clean TiN(100) surface, reaction Ru(tmm)(CO)3 → Ru(tmm)(CO)2* + CO* (Ru(tmm)(CO)3 = tricarbonyl(trimethylenemethane)ruthenium) at a full inhibitor layer of pyrrole (bound by pyrrole → C4H4N* + ½ H2; 3.9 per nm²), less one molecule per cell,, supercell area 1.78 nm², p_gas = 10 Pa / transition-state theory on rev-vdW-DF2//r2SCAN+rVV10 (remark: not checked against measurements; no saddle was found; the inhibitors move aside, over an unknown barrier; the product can fall back, so it assumes a further step that takes 1 s; the products lie above the transition state; with estimated vibrations) / log10(r_net / s⁻¹) per site at 150 °C, competing reactions neglected: -17.8 / log10(r_net / s⁻¹) per site at 250 °C, competing reactions neglected: -17.0 / log10(r_net / s⁻¹) per site at 350 °C, competing reactions neglected: -16.4
baddeleyite-type HfO₂, pair made of the O self-interstitial and a Zr atom occupying a Hf lattice site (Oᵢ–Zr(Hf)), charge 0, at a 3-fold site of O, C1 symmetry, atom: the defect's O, with 1 O, 1 Zr and 2 Hf as neighbours / r2SCAN / highest local vibrational mode (LVM) frequency with only this atom allowed to move: 679 cm^-1 / Einstein wavenumber along the intermediate principal axis (all other atoms fixed): 414 cm^-1 / single-atom vibrational frequency in the softest direction with all other atoms frozen: 286 cm^-1
TiN(001)/amorphous HfO₂/TiN(001), Ti atom (bonded to 6 N at 2.09 to 2.13 Å; 4.2 Å into the electrode from the electrode's outer plane) in a stack / r2SCAN (remark: one small model of the interface; the stack has a lower, rebuilt form) / Bader charge on Ti in the ground state: 1.85 e
O/MoSi₂(101̄1) (atomic adlayer, Si-terminated hexagonal-phase substrate), 1.07 nm² surface supercell / optB88-vdW//rev-vdW-DF2 (remark: not checked against measurements; the surface itself rearranges; at best metastable in rev-vdW-DF2; lies above a mixture of thinner and denser layers in rev-vdW-DF2; may be far too high, as forms that rebuild the surface were set aside) / E_form per adsorbate (mean, 16.9 nm⁻², O₂(g) reference): -3.67 eV
amorphous phase of Ru₇₂B₂₈, NM calculation / r2SCAN (remark: a learned potential made the glass) / mean net atomic charge of B from Bader analysis: -0.12 e / mean net atomic charge of Ru from Bader analysis: 0.05 e
BiScO₃ with the perovskite structure, R3c phase, no external stress, a ≤ b ≤ c in pseudocubic notation / PBEsol on r2SCAN+rVV10 geometries (remark: not checked against measurements) / avg. Bi Born effective charge (BEC, aa component): 4.58 e / mean Bi BEC along b: 4.58 e / ⟨Z*cc⟩ of Bi: 4.58 e / avg. Sc Born effective charge (BEC, aa component): 3.97 e / mean Sc BEC along b: 3.97 e / ⟨Z*cc⟩ of Sc: 3.97 e
Ir(111)-(2×2) with 0.25 ML of O in fcc sites, Mg atom (bonded to 6 C, and to O and Ir of the surface) of intact adsorbed MgCp2, adsorption density 0.98 nm⁻² / r2SCAN ΔSCF on r2SCAN+rVV10 geometries (remark: its lab check passed, but had no case like this; partly dissociated, with a bond stretched by over 18%; its calibration, in a metal, may not carry over) / EB(Mg 2p3/2) (EF = 0, calibrated to one experimental line): 50.69 eV
reaction 2 MoOF4(g) + 3/4 Si2H6(g) → Mo(s) + MoO2F2(g) + 3/2 SiF4(g) + 9/4 H2(g) / rev-vdW-DF2 (remark: this method missed its lab check, putting depositions too far uphill) / ΔE_elec of reaction: -5.73 eV / reaction free energy at 200 °C with each gas at 1 bar: -6.73 eV / reaction free energy at 300 °C with each gas at 1 bar: -6.92 eV / reaction free energy at 400 °C with each gas at 1 bar: -7.12 eV
Co₂(CO)₈ adsorbed on the hydroxylated (0001) surface of α-Al₂O₃, with 15.3 bridging OH groups per nm², molecular adsorption, coverage 0.73 nm⁻² / rev-vdW-DF2//r2SCAN+rVV10 (remark: not checked against measurements) / electronic adsorption energy ΔE_ads, exothermic negative: -0.49 eV
sphalerite-structure GaN:(Zn,Zr) with 16.7 at.% Zn and 16.7 at.% Zr relative to all cations, fully relaxed Ga₃₂Zn₈Zr₈N₄₈ supercell, one special quasi-random structure / PBEsol (remark: not checked against measurements; sensitive to the k-mesh or electronic state) / E − Ewz: 11.5 meV per formula unit
4H-SiC, pair made of an O interstitial defect and an Al atom occupying a Si lattice site (Oᵢ–Al(Si)), 4H polytype, charge -1, on the Si site with 4 C at 1.88 to 1.89 Å, atom: Si with 1 O at 1.60 Å and 3 C at 1.83 to 1.84 Å, 1.6 Å from the defect / PBEsol ΔSCF on r2SCAN geometries (remark: such values missed their lab check; the frozen core may make Si's shifts 10 to 20% too large) / Si 2p XPS chemical shift vs. the equivalent site in the defect-free crystal: -0.36 eV / Si 2p core-level shift with respect to the site-averaged pristine bulk value: -0.34 eV
gas-phase dissociative ionization e⁻ + ScCl2(NEtMe) → ScCl(NEtMe) + Cl⁺ + 2 e⁻ / B2GP-PLYP-D3(BJ)//ωB97X-D3(BJ) (remark: not checked against measurements) / thermochemical reaction threshold ΔE(0 K): 18.30 eV